Calculated properties

crystal	symmetry	case	functional	remark	vacuum work function [eV]
YLiSi	P-62m	(10-10) face, 12.0 Å slab	GGA-PBEsol	-	2.95
RuNiAl3	I4mm	(110) surface, 4.4 Å film	GGA-PBE	-	4.59
PbCdTe<sub>2</sub>	Pmn2<sub>1</sub>	(100) face, 6.8 Å slab	LDA	doubtful	4.97
marcasite-type nickel diantimonide	-	(010) face, 9.4 Å slab	LDA	-	4.75
LaAlGe	-	(110) film, about 8 Å thick, with Sn for the outermost Al	GGA-PBEsol	-	3.66
PbSn<sub>4</sub>Se<sub>5</sub>	I4/mmm	(100) face, 6.3 Å slab	GGA-PBE	-	4.16
Hf<sub>2</sub>WTiC<sub>4</sub>	C2/m	(010) face, 7.9 Å slab	GGA-PBE	-	3.61
PtNiGe	I-4m2	(100) face, 3.9 Å slab	GGA-PBE	-	4.93
ZrTa2C3	P-3m1	(10-10) surface, 5.5 Å film	GGA-PBEsol	-	4.56
WSiGe	Cmmm	(010) surface, 8.0 Å film	r²SCAN	-	4.45
Ir3Ni2	C2/m	(100) surface, 7.5 Å film	LDA	-	5.47
ordered Hf<sub>0.5</sub>Zr<sub>0.5</sub>N	P-6m2	(11-20) face, 9.4 Å slab	optB88-vdW	-	3.99
Y<sub>2</sub>PtPdBi<sub>2</sub>	R3m	(11-20) face, 7.0 Å slab	GGA-PBE	doubtful	3.41
GeBiSbTe4	-	neutral Sb vacancy in a sheet, 28-atom cell	RPBE	doubtful	4.95
CoNi<sub>6</sub>	C2/m	(100) face, 9.9 Å slab	r²SCAN	-	4.62
ZrP2	Pnma	(010) surface, 7.0 Å film	GGA-PBE	-	4.20
Cs<sub>2</sub>GeCS	P-6m2	(11-20) face, 7.1 Å slab	GGA-PBE	doubtful: the cells may differ in a second way, such as a distortion that only some of them made, so their differences needn't come from the stated change	3.56
pyrite copper disulphide	-	(001) face, 5.7 Å slab	GGA-PBEsol	-	5.32
ZrMoSe2Te2	Pm	sheet, 2 layers	LDA	-	5.06
TaW<sub>2</sub>Mo<sub>2</sub>	I4/mmm	(110) face, 9.0 Å slab	GGA-PBEsol	-	4.40
CuZr2	I4/mmm	(110) surface, 4.5 Å film	LDA	-	4.21
IrCo<sub>6</sub>	C2/m	(100) face, 4.1 Å slab	GGA-PBEsol	-	4.74
scandium monophosphide	P6<sub>3</sub>/mmc	(11-20) face, 9.2 Å slab	GGA-PBEsol	-	4.24
TiGeSi	Fdd2	(100) surface, 4.9 Å film	LDA	-	4.88
KHg<sub>2</sub>	Imma	(110) face, 4.5 Å slab	GGA-PBE	-	2.78
Zr2Al	I4/mcm	(101) surface, 16.9 Å film	LDA	-	3.88
titanium monosilicide	Cmmm	(010) face, 10.3 Å slab	r²SCAN	-	3.61
Nb<sub>2</sub>TaCN<sub>2</sub>	I4mm	(110) face, 4.4 Å slab	r²SCAN	-	3.25
TiGe2	-	(010) film, about 11 Å thick, with Al for the outermost Ge	GGA-PBE	-	4.42
hexagonal-diamond germanium	P6<sub>3</sub>/mmc	(0001) face, hydrogen-terminated film, 16.5 Å thick	GGA-PBEsol	-	4.17
Ru<sub>4</sub>Cu<sub>3</sub>Al<sub>3</sub>	C2/m	(100) face, 21.8 Å slab	r²SCAN	-	4.03
yttrium nickel borocarbide	I4/mmm	(100) face, 5.3 Å slab	GGA-PBE	-	4.05